First-principles data

With DFT (PBE), we obtain for Ba₂PtSi₃ (space group P6/mmm, hexagonal) a volume of 25.7 Å³ per atom.
Calculations on corundum-type V₂O₃ with DFT (r2SCAN) yield a density of 5.02 g cm⁻³, an energy relative to competing phases of -35 meV/atom, a cohesive energy Ec of 6.22 eV/atom and an electronic DOS g(EF) of 0.37 per eV per atom. In experiments on V2O3 (R-3c), the density is 5.021 g/cm³ (karelianite, corundum type, from X-ray cell) and the cohesive energy is 6.21 eV per atom (heats of formation).
Calculations on K₂BaSnTe₄ (space group I4̄2m, tetragonal) with hybrid DFT (HSE06) yield a theoretical band gap of 1.63 eV.
Calculations on Er₃Pd₄Sn₄ (space group Immm, orthorhombic) with DFT (PBE) yield a compression modulus of 97 GPa.